Calculations on TiSiO4 (F-43m) with GW (G0W0@PBEsol) yield a calculated minimum vertical band gap of 7.303 eV.